Formula & Case & Functional & Remark & Electron binding energy of occupied level 1, numbered downward from the highest with degenerate levels taken together [eV] & Electron binding energy of occupied level 2, numbered downward from the highest with degenerate levels taken together [eV] & Electron binding energy of occupied level 3, numbered downward from the highest with degenerate levels taken together [eV] & Electron binding energy of occupied level 4, numbered downward from the highest with degenerate levels taken together [eV] & Electron binding energy of occupied level 5, numbered downward from the highest with degenerate levels taken together [eV] & Electron binding energy of occupied level 6, numbered downward from the highest with degenerate levels taken together [eV] \\
\hline
gaseous HfCp(NH2)3 & name: triamido(cyclopentadienyl)hafnium & G0W0@ωB97X-D3(BJ)//ωB97X-D3(BJ) & not checked against measurements & 8.7 & 9.1 & 9.3 & 9.6 & 12.1 & 12.3 \\